{"compound": "step MoO2Cl2* + H* → MoO2Cl* + HCl* on Mo(110) with a preadsorbed H coverage of 5.3 nm⁻²", "system": "periodic surface cell of 1.12 square nanometres", "method": "rev-vdW-DF2", "remark": "this method missed its lab check on clean surfaces' barriers; it may split as it lands; only an estimate, as no saddle converged", "barrier height from the separately adsorbed reactants [eV]": 2.94}